Calculated properties

When Pt-site Si impurity at the 60° dislocation (b = 1/2⟨110⟩) in Pt (Fm-3m) (slip vector 1/2⟨110⟩ on (111), line sense along ⟨110⟩, one defect per 8.3 Å of dislocation length) is calculated with PBEsol, the Si nearest-neighbour distance at the dislocation core is 2.31 Å, the Löwdin charge on Si at the dislocation core is -0.11 e, the distance of the lowest-energy site from the dislocation core centre is 2.6 Å and the excess Voronoi volume of its most stable site in the clean dislocation core is 7.7 %.
When Si on Au's site at the 1/2⟨110⟩ 60° dislocation in Au (Fm-3m) (Burgers vector 1/2⟨110⟩, line along ⟨110⟩, glide plane (111), one defect per 8.7 Å of line) is calculated with PBEsol, the Si nearest-neighbour distance at the dislocation core is 2.62 Å, the Löwdin charge on Si at the dislocation core is -0.70 e, the distance of the lowest-energy site from the dislocation core centre is 3.4 Å and the excess Voronoi volume of its most stable site in the clean dislocation core is -1.3 %.